SnGe3Se3Te (Cm), (010) facet, slab thickness = 4.1 Å; r2SCAN meta-GGA; mean NN distance: 2.582 Å; distance between the top and bottom atomic planes of the slab: 2.118 Å; minimum nearest-neighbour distance: 2.517 Å
ZnSiO3 (Ibam), point defect Sn_Zn, substitution level 1/8; HSE06 hybrid DFT; calculated largest gap near E_F: 3.993 eV; calculated electronic gap between occupied and empty levels: 3.993 eV